Computed values

LaPd<sub>2</sub>Ga<sub>3</sub> [P6/mmm, no. 191] / r²SCAN / density of states within about 0.2 eV of the Fermi level: 0.379 states/eV per atom / Drude plasma energy (mean over directions): 5.748 eV / Drude plasma energy (in the basal plane): 6.074 eV / Drude plasma energy (along c): 5.034 eV / resistivity times mean free path, ρλ (mean over directions): 12.21 10⁻¹⁶ Ω m² / resistivity times mean free path, ρλ (in the basal plane): 10.78 10⁻¹⁶ Ω m²
Ta<sub>3</sub>MoCo<sub>2</sub> [Fmm2, no. 42] / r²SCAN / density of states within about 0.2 eV of the Fermi level: 0.828 states/eV per atom
Mo<sub>2</sub>AlRh [Cmmm, no. 65] / HSE06 (remark: doubtful) / density of states within about 0.2 eV of the Fermi level: 0.452 states/eV per atom / mean Fermi velocity: 6.047 10⁵ m/s
CoAlSi [P2<sub>1</sub>/m, no. 11], at 3 GPa / LDA / density of states within about 0.2 eV of the Fermi level: 0.470 states/eV per atom
BaRhGe<sub>3</sub> [I4mm, no. 107] / r²SCAN / density of states within about 0.2 eV of the Fermi level: 0.375 states/eV per atom / Drude plasma energy (mean over directions): 3.934 eV / Drude plasma energy (in the basal plane): 3.768 eV / Drude plasma energy (along c): 4.247 eV / resistivity times mean free path, ρλ (mean over directions): 20.25 10⁻¹⁶ Ω m² / resistivity times mean free path, ρλ (in the basal plane): 22.58 10⁻¹⁶ Ω m²
Ge5C3 [Cm], +1% biaxial strain in the (001) plane / LDA / density of states within about 0.2 eV of the Fermi level: 0.105 states/eV per atom / energy relative to the unstrained cell: 1.929 meV/atom / mean in-plane stress, positive in tension: 2.318 GPa
ScCuIn [P6<sub>3</sub>/mmc, no. 194] / LDA / density of states within about 0.2 eV of the Fermi level: 0.716 states/eV per atom
AlB2-type ScB<sub>2</sub>, -0.8% isotropic strain within the (0001) plane / HSE12s / density of states within about 0.2 eV of the Fermi level: 0.227 states/eV per atom / mean Fermi velocity: 7.316 10⁵ m/s / energy relative to the unstrained cell: 2.307 meV/atom / mean in-plane stress, positive in tension: -4.759 GPa
Pt<sub>5</sub>ZnAl<sub>2</sub> [Cmmm, no. 65] / HSE06 / density of states within about 0.2 eV of the Fermi level: 0.131 states/eV per atom
TaRu<sub>2</sub>Pt [I-4m2, no. 119] / rev-vdW-DF2 / density of states within about 0.2 eV of the Fermi level: 0.670 states/eV per atom / mean Fermi velocity: 3.928 10⁵ m/s
Sc<sub>3</sub>GaN [P6<sub>3</sub>/mmc, no. 194] / SOGGA / density of states within about 0.2 eV of the Fermi level: 0.880 states/eV per atom
Ta<sub>4</sub>NiCo [I422, no. 97], uniaxial strain ε = +0.5% along [001] / PBEsol / density of states within about 0.2 eV of the Fermi level: 0.939 states/eV per atom / energy relative to the unstrained cell: 0.397 meV/atom / uniaxial stress, positive in tension: 1.615 GPa
ScTiSnN [P-6m2, no. 187] / rSCAN / density of states within about 0.2 eV of the Fermi level: 0.480 states/eV per atom
LaHf<sub>2</sub>Zn [P4/mmm, no. 123] / PBEsol / density of states within about 0.2 eV of the Fermi level: 0.639 states/eV per atom / mean Fermi velocity: 3.398 10⁵ m/s / shear modulus (Hill average): 39.70 GPa / Young's modulus (Hill average): 102.1 GPa / elastic constant C11: 132.9 GPa / elastic constant C12: 34.74 GPa
hexagonal NiTe / r²SCAN / density of states within about 0.2 eV of the Fermi level: 0.552 states/eV per atom / mean Fermi velocity: 5.170 10⁵ m/s
GaAl<sub>2</sub>Sb<sub>3</sub> [Immm, no. 71] / WC / density of states within about 0.2 eV of the Fermi level: 0.354 states/eV per atom